Calculated properties

Formula, Space group, System, Theory, Remark, Result, lab value
Nb₃TiC₂Ge₂(11-20) surface, P3m1, slab thickness = 7.9 Å, HSE12s, -, theoretical energy gap 0.00 eV, -
GaAl₃B₂P₆, C2, -, DFT-HSE06, -, theoretical largest E_g near the Fermi energy 1.596 eV; theoretical energy gap between occupied and unoccupied states 1.596 eV, -
Hf₂TiNi₄Si₄, Immm, "neutral point defect V_Ni, 33-atom supercell, referenced to the pure elements", DFT-r2SCAN, -, formation energy E_f 1.99 eV, -
HfZrSe₃, R-3, -, PET-MAD-S 1.6 (machine-learned potential), -, average volume per atom 23.6 A^3/atom, -
Cu2CdGeSe2S2, Fmm2, -, mBJ, -, m_e* 0.18 m0, -
Ti₃CoS₆, R-3, -, DFT-HSE06, -, theoretical energy gap 0.00 eV, "Co0.3333TiS2 (alloy): band gap = 0 eV (a metal, no gap)"
Na₂LiTaS₄, P-42m, "neutral point defect Ta_Li, 32-atom supercell, referenced to the pure elements", SCAN, doubtful: it includes the strain energy of another functional's geometry, formation energy E_f 2.72 eV, -
MnCoPd₂Ni₈, I4mm, -, MS-B86bl, doubtful: it includes the strain energy of another functional's geometry, mixing energy relative to CoPdNi₄ and MnPdNi₄ in the P4mm structure -25.36 meV atom⁻¹, -
Ca₄FeNi₂C₅, C2/m, -, DFT (LDA), not the ground state, theoretical energy gap 0.00 eV, -
Si₂GeSn, Fmm2, "point defect Co_Si, 1/16 substitution", DFT-HSE06, doubtful, energy of substitution 1.85 eV, -
Hf2TiSiO8, I-4m2, "Bi substituting for Ti, 1 in 4", AM05, doubtful: it includes the strain energy of another functional's geometry, energy of substitution 7.96 eV, -
Co3Pt, I4/mmm, "(100) surface, 5.4 Å film", DFT-PBEsol, -, net spin moment 1.49 μB per atom, -